Simulation summary

Al2BP3 [P3m1], +2% uniaxial strain along [0001] | DD-RSH-CAM | computed smallest direct gap 2.063 eV
SrAsPN4 [Cc] | PET-MAD-S 1.6 (machine-learned potential) | formation energy per atom -0.59 eV/atom
La2InFeO6 (lanthanum indium iron oxide) [R-3], constrained to the La2GaFeO6 lattice | SevenNet-l3i5 (machine-learned potential) | lowest zone-center optical phonon frequency (negative if imaginary) -39.30 cm^-1
V-Cu compound VCu3 [Pm-3m] | OFR2 | total magnetic moment per atom 0.77 μB per atom